crystal, case, functional, remark, "core-level Pd 3d5/2 binding energy (from the Fermi level, calibrated to one measured line) [eV]", core-level Pd 3d5/2 binding-energy shift (relative to the substrate's own line) [eV]
clean (111) surface of palladium, "surface Pd atom (bonded to 9 Pd, and to O of the adsorbate; level with the adsorbate-free surface's top heavy atom) beside intact adsorbed acetylacetone (enol), areal coverage of 0.95 per square nanometer", RPBE ΔSCF on r²SCAN+rVV10 geometries, "its lab check passed, but had no case like this", 335.08, -0.01